* Nb2AsP (Imm2), (100) surface, 10.2 Å film: DFT-PBE mean distance to the closest neighbouring atom 2.505 Å, slab thickness d between the centres of the outermost atoms 8.758 Å, minimum interatomic distance 2.380 Å
* InScYN3 (Imm2, No. 44), (010) facet, 7.1 Å film: DFT (r2SCAN) mean distance to the closest neighbouring atom 2.293 Å, slab thickness d between the centres of the outermost atoms 4.707 Å, minimum interatomic distance 2.239 Å
* Li2IrReO6 (R-3), (11-20) surface, 10.3 Å film: DFT-PBE mean distance to the closest neighbouring atom 1.894 Å, slab thickness d between the centres of the outermost atoms 10.44 Å, minimum interatomic distance 1.742 Å
* Ba2PCl (R-3m, No. 166), (11-20) facet, 6.8 Å film: DFT (LDA) mean distance to the closest neighbouring atom 3.064 Å, slab thickness d between the centres of the outermost atoms 4.399 Å, minimum interatomic distance 3.014 Å
* Ni3Pt2Co (C2/m, No. 12), (100) facet, 19.2 Å film: DFT-PBE mean distance to the closest neighbouring atom 2.544 Å, slab thickness d between the centres of the outermost atoms 16.99 Å, minimum interatomic distance 2.507 Å
* columbite-type tin dioxide, (001) facet, 5.2 Å film: DFT (r2SCAN) mean distance to the closest neighbouring atom 1.996 Å, slab thickness d between the centres of the outermost atoms 4.315 Å, minimum interatomic distance 1.967 Å
* ZrAgGe (I4/mmm), (001) surface, 14.3 Å film: DFT-PBEsol mean distance to the closest neighbouring atom 2.732 Å, slab thickness d between the centres of the outermost atoms 11.84 Å, minimum interatomic distance 2.714 Å
* TaNbC2 (P-6m2), (11-20) surface, 7.4 Å film: DFT-PBEsol mean distance to the closest neighbouring atom 2.072 Å, slab thickness d between the centres of the outermost atoms 5.977 Å, minimum interatomic distance 2.014 Å
* GaCuAsCl (Cc, No. 9), (010) facet, 11.8 Å film: DFT-PBE mean distance to the closest neighbouring atom 2.324 Å, slab thickness d between the centres of the outermost atoms 10.74 Å, minimum interatomic distance 2.218 Å
* Pd4Se (P-421c), (001) surface, 11.3 Å film: DFT (r2SCAN) mean distance to the closest neighbouring atom 2.457 Å, slab thickness d between the centres of the outermost atoms 9.857 Å, minimum interatomic distance 2.424 Å
* NbSiC2 (R3m), (11-20) surface, 6.4 Å film: DFT-PBE mean distance to the closest neighbouring atom 1.898 Å, slab thickness d between the centres of the outermost atoms 4.856 Å, minimum interatomic distance 1.811 Å
* MoCrCN (P-6m2, No. 187), (11-20) facet, 4.2 Å film: DFT-PBEsol (remark: doubtful) mean distance to the closest neighbouring atom 1.944 Å, slab thickness d between the centres of the outermost atoms 2.653 Å, minimum interatomic distance 1.853 Å